Computed values

Lu2NiMnO6 in P21/c; r2SCAN+U; pressure derivative of the band gap 7.3 meV/GPa; calculated bandgap volume deformation potential αV -1.46 eV; d ln M/d ln V 0.23; bulk modulus −V(∂P/∂V) 200 GPa
strontium gallium phosphide (Sr3GaP3) in Cmce, #64; r2SCAN+rVV10; pressure derivative of the band gap -23.8 meV/GPa; calculated bandgap volume deformation potential αV 1.26 eV; calculated aV (lowest direct gap) 1.26 eV; bulk modulus −V(∂P/∂V) 53.1 GPa
cesium cobalt sulfide (Cs2Co3S4) in Ibam, #72; r2SCAN meta-GGA; pressure derivative of the band gap -62.2 meV/GPa; calculated bandgap volume deformation potential αV 2.10 eV; calculated aV (lowest direct gap) 2.22 eV; d ln M/d ln V 0.30; bulk modulus −V(∂P/∂V) 33.7 GPa
Ni3(AsO4)2 in Cmce; r2SCAN+U; pressure derivative of the band gap 22.2 meV/GPa; calculated bandgap volume deformation potential αV -3.35 eV; calculated aV (lowest direct gap) -2.84 eV; d ln M/d ln V 0.01; bulk modulus −V(∂P/∂V) 151 GPa